Simulation summary

Formula  Space group  Case  Method  Remark  Result
ScCrCu₂O₄  C2/m  -  HSE06  -  largest spin moment on one atom 2.892 μB
Sc3As2S  P-3m1  +1.2% biaxial strain in the (0001) plane  r2SCAN  -  volume 19.9 Å³ per atom
Cd2ZrO4  Pbam  -  r2SCAN+D3(BJ)-ATM  -  energy of formation -2.29 eV per atom
Cd₃ZnCa₄Si₄  Imm2  -  r2SCAN  -  calculated band gap 0.00 eV
NaCsPH  P3m1  -  PBEsol+D4  -  static permittivity 10.2
PbSnIn₈  C2/m  -1.6% biaxial strain in the (010) plane  HSE06  -  volume 26.9 Å³ per atom
SnSi  Cm  -  PBEsol  doubtful: it relaxed to a cell whose proportions differ from the given one's by over 8%  highest zone-centre vibration of the computed cell 463.7 cm⁻¹
P4S5  P21  -  rVV10  without LO-TO splitting  top optical phonon 631 cm⁻¹